According to hybrid DFT (HSE06), LaIrZn (P-6m2, No. 187) (+0.8% uniaxial strain along [1-100]) has a lowest zone-center optical phonon frequency (negative if imaginary) of 61.41 cm^-1.
At the MACE-MPA-0 (machine-learned potential) level, V2Cr3 (I4/mmm, No. 139) (-0.5% biaxial strain in the (110) plane) (remark: without LO-TO splitting) shows a top zone-centre optical mode of 314 cm^-1.
According to PET-OMat-S (machine-learned potential), BaSrI2Br2 (Pmn21, No. 31) has a VRH shear modulus G of 9.93 GPa, a modulus of elasticity (Hill average) of 26.31 GPa, a maximum phonon frequency at Γ (simulation cell) of 122.1 cm^-1, a mixing enthalpy with respect to Pnma BaIBr and Pnma SrIBr of 5.600 meV atom⁻¹, a Voigt-Reuss-Hill Poisson ratio ν_VRH of 0.325 and a longitudinal wave speed cL in a polycrystal of 2.821 km s⁻¹.
According to DFT (r2SCAN), B2CSe (I-42d) (remark: without LO-TO splitting) has a top zone-centre optical mode of 966 cm^-1.
According to PET-OMAD-S (machine-learned potential), BaSr5Si2O10 (Fmm2, No. 42) (-2.4% biaxial strain in the (001) plane) has an energy relative to the unstrained structure of 8.600 meV atom⁻¹ and an average in-plane stress (σxx + σyy)/2 (tensile > 0) of -4.096 GPa.
At the rVV10 level, AlGaSe2 (Cm, No. 8) shows a ΔEf of -0.64 eV atom⁻¹.
According to DFT (LDA), rock-salt SrO (Fm-3m) (+2.25% uniaxial strain along [001], other dimensions held) has an energy relative to the unstrained structure of 4.968 meV atom⁻¹ and a uniaxial stress (tension positive) of 4.118 GPa.
According to DFT (r2SCAN), Heusler ScCu2In (Fm-3m) (+1% biaxial strain in the (001) plane) (remark: without LO-TO splitting) has a top zone-centre optical mode of 237 cm^-1.
At the rVV10 level, VTe2 (P-6m2, No. 187) (remark: without LO-TO splitting) shows a top zone-centre optical mode of 270 cm^-1.
According to SevenNet-0 (machine-learned potential), AuAg2In (F222, No. 22) has an atomic volume of 19.0 Å³ per atom.
According to DFT (r2SCAN), Pb2GeSiTe8 (C2/m) has a ΔEf of 0.09 eV atom⁻¹.
According to DFT (r2SCAN), Ti5MoAl2C4 (P-3m1, No. 164) has a 300 K lattice-scattering resistivity in the basal plane of 29.11 micro-ohm cm, a phonon-limited resistivity along the c axis at 300 K of 63.83 micro-ohm cm, a λep of 0.271 and an electron mean free path at 300 K of 7.547 nm.